bare Nb(110), ordered monolayer of the thiol C8H18S (R-SH → RS* + ½ H2, R = octyl) | BEEF-vdW on rev-vdW-DF2 geometries (remark: not checked against measurements; a small difference, which magnifies errors) | differential reaction energy per molecule from 3.72 to 4.34 molecules/nm² (negative = favorable): -2.9 eV | differential reaction energy per molecule from 4.34 to 5.21 molecules/nm² (negative = favorable): -0.9 eV
In-Zn-O in the amorphous phase (In:Zn at. ratio 1:2), O atom (bonded to 1 In and 3 Zn; 2.74 Å from the defect) at an O vacancy with one H 4.2 Å away (charge -1; as H on metal; the missing O was bonded to 2 In and 2 Zn; the metals nearest to the vacant site are In at 1.6 Å, Zn at 2.0 Å, Zn at 2.5 Å, In at 3.1 Å and Zn at 3.3 Å) | LAK on r²SCAN geometries (remark: such values missed their lab check; a learned potential made the glass; it may ionize in a larger cell; metals trap two of the electrons, and in HSE06 such forms are almost never as stable as charge +1) | electric quadrupole coupling constant C_Q of the O-17 nucleus: -1.56 MHz
initially clean Ge(100)-p(2×2) with buckled dimers after adsorption of 1.6 S atoms per nm², in-plane supercell area: 1.28 nm2 | r²SCAN+rVV10 (remark: a rebuilt layer, which a real surface needn't reach) | mean net Bader charge before modification, lifted surface Ge atoms bonded to 1 added S atoms: 0.03 e | mean net Bader charge after modification, lifted surface Ge atoms bonded to 1 added S atoms: 0.60 e
In-Zn-O in the amorphous phase (In:Zn at. ratio 1:5), O atom (bonded to 1 In and 3 Zn; 3.14 Å from the defect) at an O vacancy holding two H (charge 0; as two H on metals; the missing O was bonded to 4 Zn; nearest metals Zn at 1.9 Å, Zn at 1.9 Å, Zn at 2.3 Å, Zn at 2.4 Å and Zn at 3.1 Å) | LAK on r²SCAN geometries (remark: such values missed their lab check; a learned potential made the glass) | electric quadrupole coupling constant C_Q of the O-17 nucleus: 2.00 MHz
a-SiO₂ surface at a coverage of 4.1 OH/nm², band of the Hf-N stretch of N bonded to two C and Hf (mixed with the N-C stretch of CH3 bonded to N; the lower in wavenumber of 2 such; one mode per cell) at the reacting site before the step O-H* + (O)2Hf(NEtMe)2* → (O)3Hf(NEtMe)* + HNEtMe (earlier: Hf(NEtMe)4 binds at O-H and loses NEtMe as HNEtMe, then the grafted group loses NEtMe as HNEtMe to another O-H), slab model with a cell area of 1.5 nm² | DFT-PBEsol (remark: one small patch, and a learned potential made the glass) | mean internuclear distance r of the bonds taking part in the stretch: 2.020 Å
reaction Ir(Me-amd)(CO)2* → Ir(Me-amd)(CO)* + CO* on Ir(111) precovered with 1.9 Me-amd per nm², 1.61 nm² cell, Me-amd: N,N'-dimethylacetamidinate | RPBE//rev-vdW-DF2 | E_TS − E(gas-phase reactant): 0.45 eV | transition-state destabilization relative to the clean surface, both energies referenced to the gas (positive = less stable): 1.09 eV
Br loss from SiBr₂* to give SiBr* and Br* on the Si-terminated (10-12) facet of NbSi₂ already carrying 15.6 Si adatoms per nm², periodic surface cell of 1.53 square nanometres | harmonic transition-state theory on rev-vdW-DF2 (remark: this method missed its lab check on clean surfaces' barriers; the layer has a lower arrangement that the search missed; the surface itself rearranges; the layer is metastable) | log10 γ at 300 °C, γ = reaction probability per gas-surface collision: 0.0
cubic Ga₃AlP₄ in P-43m, Cl_P, ordered alloy | hybrid DFT (HSE06) | most positive thermodynamically stable charge state: 2 e | lower limit of the stable charge states: 0.00 e
SiH₃SiH₂(ads) on Rh(111) at a preadsorbed hfac coverage of 1.3 nm⁻², 1.57 nm² cell, hfac: hexafluoroacetylacetonate | RPBE//rev-vdW-DF2 (remark: the same calculation in rev-vdW-DF2 missed its lab check on clean surfaces) | formation energy relative to SiH₄(g) and H₂(g): -1.65 eV
WCl5 adsorbed on bare θ-TaN(0001), ending in Ta, coverage 1.12 per nm², intact | vdW-DF2 (remark: the same calculation in r2SCAN+rVV10 missed its lab check; partly dissociated, with a bond stretched by over 18%; the surface is metastable, as it has a lower form; at best metastable, as a reacted form is lower in r2SCAN+rVV10) | electronic adsorption energy ΔE_ads, exothermic negative: -4.78 eV
a Si dangling bond (backed by three C) with N in place of the Si near the interface of SiO2 on the polar faces of 4H-SiC (model 3), 0.7 Å into the 4H-SiC from interface 1, the Si face, (0001), of 4H-SiC against SiO2 | hybrid DFT (HSE06) (remark: one site in one model) | spin-only total magnetic moment of the supercell, charge state -2: 0.00 μ_B | nearest-neighbor distance of the N atom, to C, charge state -2: 1.520 Å | IAO-based partial atomic charge on N at total charge -2: -0.59 e
interstitial H in amorphous Sn-Zn oxide (Sn:Zn = 1:1), mean over samples | hybrid DFT (HSE06) (remark: a learned potential made the glass; not checked against measurements; the RPA puts such levels lower in energy; some of its traps are shallow in r2SCAN, and may ionise in a larger cell) | +1/-1 transition level depth below the conduction band edge, from the global-minimum site of each charge state: -0.59 eV
In-Ga-O in the amorphous phase (In:Ga at. ratio 3:1), O atom (bonded to 3 In and 1 Ga; 2.62 Å from the defect) at interstitial H (charge +1; as a hydroxyl; nearest metals Ga at 2.5 Å, In at 2.6 Å, In at 2.9 Å, In at 3.0 Å and In at 3.1 Å) | LAK on r²SCAN geometries (remark: such values missed their lab check; a learned potential made the glass) | electric quadrupole coupling constant C_Q of the O-17 nucleus: -4.17 MHz
non-crystalline In–Ga–Zn oxide with [In]:[Ga]:[Zn] = 1:3:2, O atom (neighbours Ga at 1.82 Å (which has 4 O), Zn at 1.94 Å (5 O), Ga at 1.97 Å (5 O)), melt-quench model no. 5, without defects, 1 eV smearing, energy calibration from the experimental ZnO peak position | LAK with a full core hole on r²SCAN geometries (remark: not checked against measurements; a learned potential made the glass) | O K-edge XANES peak height (absolute cross section, peak 1 of 3): 1.23 Mb | O K-edge XAS peak cross-section (peak 2 of 3): 0.63 Mb | peak absorption cross section σ_peak at the oxygen K edge (3rd peak out of 3): 0.45 Mb
fluorinated m-HfO₂(-111) with 18.3 F/nm², reaction Hf(HCOO)* + F* + HCOOH(g) → Hf(HCOO)2* + HF(g) at a top Hf atom (originally bonded to 6 F; already out on the surface, 6.3 Å from its lattice site), reconstructed surface, 1.31 nm² cell | ωB97M-V//r²SCAN+rVV10 (remark: not checked against measurements; includes a rearrangement of the surface; the surface has many rebuilt forms, and lower ones may exist; the surface is metastable, as it has a lower form) | ligand uptake energy (negative = exothermic): -0.53 eV
amorphous InGaZnO₄ quenched at 3 K/ps, O atom (bonded to 1 In, 1 Ga and 1 Zn; 3.00 Å from the defect) at an O vacancy holding one H (charge -1; as H on metal; the missing O was bonded to 1 In, 1 Ga and 2 Zn; nearest metals Zn at 1.3 Å, Ga at 1.9 Å, Zn at 1.9 Å, In at 2.6 Å and Ga at 3.2 Å) | DFT (r2SCAN) (remark: not checked against measurements; a learned potential made the glass; it may ionize in a larger cell; metals trap two of the electrons, and in HSE06 such forms are almost never as stable as charge +1; without the cell's charged background, about 0.2 eV higher per unit of positive charge; with the core hole its sign may differ) | initial-state chemical shift of the O 1s binding energy from its mean in the defect-free film: -0.58 eV | O 1s BE shift (initial state only, same atom, defective minus pristine): -0.06 eV
Zn/Ta-substituted CaTiO₃ in the perovskite structure (1 Ti-site Zn and 2 Ti-site Ta per 8 f.u.), lowest-energy config. found, stress = 0, SG P1, pseudocubic a ≤ b ≤ c, single domain, 0 K, const. strain | r²SCAN+rVV10 with PBEsol's Born charges and ε∞ (remark: this method missed its lab check; the cell is polar, so this may be a frozen ferroelectric's response; r2SCAN+rVV10 overestimates undoped CaTiO3's permittivity) | large-signal permittivity along b over ±1 MV/cm: 128 | induced polarization ΔP_b at 1 MV/cm (E ∥ b, polarity with the weaker response): 9.39 μC/cm² | charged energy density for a b-axis field of 1 MV/cm with the dielectrically stiffer polarity: 3.96 J/cm³ | electric-field-induced polarisation under 1 MV/cm in the more polarisable sense of the b axis: 13.12 μC/cm² | ESD at 1 MV/cm along b (softer bias polarity): 4.00 J/cm³
product complex of the gas-phase protolysis Ni(CH2CHCH2)Cp + CH3CH2OH → Ni(CH3CH2O)Cp + CH3CHCH2, spin singlet | PW6B95-D3(BJ)//ωB97X-D3(BJ) (remark: not checked against measurements) | H − H(separated reactants) at 298 K: -0.7 kJ mol⁻¹
monoclinic hafnium dioxide, Liᵢ-Si_Hf associate, charge 0, spin 1/2, about C1 symmetry, nucleus: O with 1 Si at 1.67 Å and 2 Hf at 2.14 to 2.15 Å, 1.67 Å from the atom with the most spin | hybrid DFT (HSE06) (remark: this charge is never the stable one) | smallest-magnitude principal value of the ¹⁷O hyperfine tensor: -19.2 MHz | ¹⁷O HFC principal value A_ii (second largest in magnitude): -19.7 MHz | oxygen-17 hyperfine interaction tensor eigenvalue farthest from zero: -45.7 MHz | core-polarization contribution to the ¹⁷O isotropic hyperfine coupling constant: 6.53 MHz
Ga vacancy near the HfO₂/GaN(0001) interface, 0.9 Å deep in GaN from interface 1, the Ga-polar (0001) face of GaN in contact with HfO₂, coordinated by 3 N and 1 O | hybrid DFT (HSE06) (remark: one site in one model; the defect moves or rebonds away from this site; includes a wider rearrangement of the stack; not converged with the cell's size; this method missed its lab check) | Fermi level above the amorphous HfO₂ VBM at which charge states +3 and +2 have equal formation energy: 2.92 eV | trap depth below the conduction band of amorphous HfO₂, +3/+2 transition: 2.64 eV | +2/+1 CTL relative to the GaN VBM: 1.88 eV | (+2/+1) charge transition level below the CBM of GaN: 1.33 eV | Fermi level above the amorphous HfO₂ VBM at which charge states +2 and +1 have equal formation energy: 2.94 eV | trap depth below the conduction band of amorphous HfO₂, +2/+1 transition: 2.62 eV
Al3Hf in I4/mmm, free-standing 2.35 nm thick (112) film, D022 structure, 10 atomic layers | RPBE on rescaled r²SCAN geometries (remark: this method missed its lab check on elements' work functions) | Φ: 3.91 eV
wurtzite AlN in P63mc, Ca on Al's site next to Ga on Al's site, charge +1, spin 1, about C1 symmetry, nucleus: Al with 4 N at 1.85 to 1.91 Å, 3.93 Å from the atom with the most spin | hybrid DFT (HSE06) (remark: the isotropic part lacks core polarization) | ²⁷Al principal hyperfine constant A_ii (smallest in magnitude): -13.2 MHz | aluminum-27 A-tensor principal value ranked second by magnitude: -14.3 MHz | largest-magnitude principal component of A(²⁷Al): -14.6 MHz
Mo(100) slab, initially bare, with Br surface coverage of 2.5 atoms per square nanometre, in-plane supercell area: 0.79 nm2 | r²SCAN+rVV10 (remark: r2SCAN+rVV10's magnetism here may be an artefact; this method missed its lab check on level shifts) | electron work function: 4.16 eV | Δφ vs. the unmodified surface: 0.00 eV
H_fcc/Ru(0001) at θ_H = 1, C atom (in C8H22N2Si; bonded to 3 H and C; C-C 1.52 Å; one of 5 alike) of reacted SiH2(NHtBu)2 (turned into C8H23N2Si (with H from the slab, on Ru)), adsorbed at an areal density of 0.63/nm² | r²SCAN+rVV10 (remark: other products may be lower) | length of the C–H bond: 1.09 Å | z coordinate relative to the highest non-hydrogen atom of the slab without adsorbate: 3.9 Å